DFT results

InAlO3 [Cc] was studied in GGA-PBEsol (remark: doubtful), where its orientationally averaged effective hole mass (harmonic average) equals 8.872 m_e. Within DFT-LDA, Va_Nb[0] in ordered Ta0.5Nb0.5N [Imm2] (supercell of 32 atoms) is found to have an average displacement of first-nearest-neighbor atoms away from the defect site of 0.098 Å and a largest displacement of a host atom of 0.137 Å. Within r²SCAN, MnB2 [P6/mmm] is found to have an electronic density of states near the Fermi level (within about 0.4 eV) of 0.137 states/eV per atom and a largest atomic spin magnetic moment of 2.792 μ_B. When it is measured, the ordered moment is 2.6 μB (for Mn, 77 K). Within HSE, Ir substituting for Rh in MgRh2O4 [I41/amd] (1 in 8) is found to have a calculated largest eigenvalue gap in the neighborhood of the Fermi level of 2.546 eV and a calculated energy gap between occupied and unoccupied states of 2.546 eV.